DFT results

DFT (r2SCAN) predicts that Ba₄Mg₃Ga [P4/mmm, tetragonal] has a partial DOS of Ba 5d states at E_F per eV and Ba atom of 0.91, a partial DOS of Ga 4s states at E_F per eV and Ga atom of 0.039 and a partial DOS of Ga 4p states at E_F per eV and Ga atom of 0.92. DFT (r2SCAN) gives BaRh₆Ge₄ [P6̄m2, hexagonal] a partial DOS of Ba 5d states at E_F per eV and Ba atom of 0.24, a partial DOS of Rh 4d states at E_F per eV and Rh atom of 0.47, a partial DOS of Ge 4s states at E_F per eV and Ge atom of 0.051 and a partial DOS of Ge 4p states at E_F per eV and Ge atom of 0.14.